Calculated properties

When Hf2PSe (R3m, no. 160) is calculated with DFT-r2SCAN, the unit-cell edge length a is 3.641 Å, the unit-cell edge length c is 19.61 Å, the density is 10.33 g/cc, the average nearest-neighbor distance is 2.589 Å and the shortest interatomic distance d_min is 2.527 Å. We ran DFT-HSE06 on the Ni6In2N(111) surface (Fm-3m, no. 225) (17.3 Å thin film) and found that its vacuum work function is 4.89 eV. We ran DFT-HSE06 on ordered Sn4As3Se0.5S0.5 (Immm, no. 71) and found that its computed E_g is 0.00 eV. When cubic spinel CdIn2O4 is calculated with DFT-r2SCAN, the v_L (polycrystal) is 5.521 km/s, the isotropic aggregate V_S is 2.622 km/s and the Debye temperature from elastic constants is 365.2 K. We ran PET-OMat-S (machine-learned potential) on the MgNb2Ir3(101) surface (P4/mmm, no. 123) (11.3 Å thin film) and found that its surface energy is 2.21 J/m2. When BaMg6Sn2 (P4/mmm, no. 123) is calculated with DFT-r2SCAN, the unit-cell edge length a is 4.801 Å and the unit-cell edge length c is 10.39 Å. When the (110) surface of Ag7Cu3 (P4/mmm) (4.0 Å film) is calculated with DFT-PBEsol, the electronic density of states near the Fermi level (within about 0.2 eV) is 0.296 states/eV per atom. When CdHgZnS3 (Pmm2, no. 25) is calculated with DFT-HSE06, the computed max. energy gap near E_F is 1.698 eV and the computed occupied-unoccupied gap is 1.698 eV. When N substituting for C (next to 2 Nb and 2 Si) in NbSi2C3 (Cm) (1 in 15) is calculated with DFT-PBEsol, the electronic density of states near the Fermi level (within about 0.4 eV) is 0.346 states/eV per atom. We ran DFT-r2SCAN on LiBa4B3N6 (Im-3m, no. 229) and found that its formation energy is -1.22 eV per atom. When Mg2RuH4 (Cmcm, no. 63) is calculated with r2SCAN+D3(BJ), the computed max. energy gap near E_F is 1.145 eV and the computed occupied-unoccupied gap is 1.145 eV. We ran DFT-r2SCAN on Zr4GaSi (I422, no. 97) and found that its electronic density of states near the Fermi level (within about 0.4 eV) is 0.781 states/eV per atom.